Calculated properties

the gas-phase protolysis Rh(acac)(cod) + HCOOH → Rh(HCOO)(cod) + Hacac, Hacac: acetylacetone (enol), acac: acetylacetonate, cod: 1,5-cyclooctadiene by r²SCAN-D4//ωB97X-D3(BJ) (remark: the same calculation in ωB97M-V missed its lab check on transition metals' reaction enthalpies) → enthalpy of reaction at 298 K 39.2 kJ/mol
(Sb + N)-doped rutile TiO2 (8-f.u. cell, 2 Ti replaced with Sb, 2 O replaced with N), lowest-energy ordering found, stress-free Cm structure, ideal rutile setting with a ≤ b, clamped single-domain response at 0 K by DFT-PBEsol (remark: the same calculation in r2SCAN+rVV10 missed its lab check; functionals disagree on whether it's polar; the cell is polar, so this may be a frozen ferroelectric's response; undoped rutile TiO2 comes out much too soft) → lowest principal static dielectric constant 62.7, intermediate principal static dielectric constant 155, highest principal value of the static permittivity tensor 249
biaxially strained (+1.5%) GaN(0001) with H termination outside the reaction site, reaction NH2* + H* → NH3(g) (recombinative desorption) at two neighbouring top atoms (Ga-NH2 and Ga-H), 3/4 ML H, 1.08 nm² supercell by HSE06-D3(BJ)//r²SCAN+rVV10 (remark: r2SCAN+rVV10 missed its lab check on barriers) → activation energy barrier (E_a) 1.39 eV, activation energy of the reverse reaction starting from the adsorbed products 0.57 eV, overall activation energy, largest rise from any state to a later one, with desorption included 2.65 eV
ZrO2:Gd (6.25 cat%) in the monoclinic P21/c phase with compensating V_O on 1.56% of sites, epitaxially strained to the (001) plane of the polar phase at +2% biaxial strain, in its own lowest-energy orientation, single Zr30Gd2O63 SQS by DFT (LDA) (remark: not checked against measurements) → shortest axis of the pseudocubic unit cell 5.139 Å, pseudocubic lattice parameter b_pc, with a_pc ≤ b_pc ≤ c_pc 5.143 Å, longest edge of the pseudocubic cell 5.320 Å